Simulation summary

r2SCAN, against HSE06's band edges run on delta′-SrSiO3 (space group P21/c), Mo replacing Si finished: donor ionization energy = 2.61 eV, acceptor ionization energy = 4.66 eV, deepest defect transition level, from the nearer of the VBM and CBM = 2.61 eV
RPBE run on MnIr2 (space group Cmmm), (311) surface, slab: large finished: Ead of H using RPBE = -0.427 eV
r2SCAN run on Sr2Pt4Si2As (space group I-4m2), (112) surface finished: E_vac − EF = 3.96 eV
r2SCAN run on SnS2 (210) (space group Fd-3m) finished: surface energy = 0.37 J/m2
r2SCAN run on Gd8Lu7ScO24 (space group P-1) (remark: the magnetic order is undecided) finished: magnetic moment = 0.00 μB per atom
r2SCAN run on Mg3Nb2O8 (space group C2/c) finished: magnetic moment = 0.00 μB per atom
r2SCAN run on hexagonal ZrO finished: magnetic moment = 0.00 μB per atom
r2SCAN run on Zr16AlSi7 (space group I422), dilute Al solute finished: solution energy E_sol of the solute = -1.09 eV, enthalpy of solution of the dopant at saturation = 0.12 eV, volume change per dopant atom = 4.5 Å^3, binding energy of the impurity-vacancy pair = -0.22 eV
r2SCAN run on Ti2TaC2 (space group C2/c), interstitial Fe finished: binding energy of a single interstitial Fe atom = -2.92 eV, relaxation volume of one Fe interstitial = 10.5 Å^3, difference in total cell magnetic moment (with minus without one interstitial Fe atom) = 0.00 μB
r2SCAN run on InSnTe (space group R-3m) finished: magnetic moment = 0.00 μB per atom
r2SCAN run on TiNbC (space group Imma) finished: cell volume per atom = 13.6 A^3/atom
r2SCAN, for its lowest face run on pyrochlore Y2Ti2O7 (space group Fd-3m) finished: γs = 1.30 J/m2, ionisation potential (IP) of the facet = 5.90 eV